First-principles data

monoclinic Sc₅InN₆ (space group C2/m, No. 12) was studied in DFT (LDA) (remark: doubtful: the gap is so narrow that the bands may be inverted), where its electron band mass equals 0.24 m_0.